Calculated properties

Formula, Symmetry, System, Theory, Energy relative to the unstrained cell [meV/atom], "Mean in-plane stress, positive in tension [GPa]"
Hf2NaN3, No. 164, "+1% biaxial strain in the (0001) plane, other dimensions held", vdW-DF3-opt2, 3.451, 4.694
rock-salt CaO, Fm-3m, +0.8% biaxial strain in the (111) plane, N12, 1.076, 1.942